First-principles data

At the r2SCAN meta-GGA level, a Zn atom (bonded to 4 O; 3.61 Å from the defect) (the higher in shift of 2 such) at interstitial H (charge +1; as a hydroxyl; nearest metals In at 2.6 Å, In at 2.6 Å, Ga at 2.8 Å, Zn at 3.4 Å and In at 3.5 Å) in low-density amorphous structure of InGaZnO4 at 4.75 grams per cubic centimetre (remark: not checked against measurements; a learned potential made the glass; without the cell's charged background, about 0.2 eV higher per unit of positive charge; with the core hole its sign may differ) shows an initial-state Zn 1s core-level binding energy shift relative to the Zn average in the defect-free film of -0.27 eV and a defect-induced initial-state shift in the Zn 1s binding energy of the same atom of 0.01 eV.